Simulation summary

zinc on the aluminum site near the interface of a-Al<sub>2</sub>O<sub>3</sub> on a-In<sub>3</sub>GaZn<sub>2</sub>O<sub>8</sub>, 4-coordinated site (all O) in amorphous Al<sub>2</sub>O<sub>3</sub>, 2.3 Å away from interface 2
functional: r2SCAN
remark: one site in one model; shallow levels aren't counted
most stable charge state over the full E<sub>F</sub> range of the a-In<sub>3</sub>GaZn<sub>2</sub>O<sub>8</sub> bandgap: -1 e

Sn on In's site near the interface of amorphous HfO2 on amorphous In3GaZn2O8, 0.9 Å into the amorphous In3GaZn2O8 from interface 2, at a site bonded to 6 O
functional: r2SCAN
remark: one site in one model; shallow levels aren't counted
most stable charge state over the full E<sub>F</sub> range of the a-In<sub>3</sub>GaZn<sub>2</sub>O<sub>8</sub> bandgap: 1 e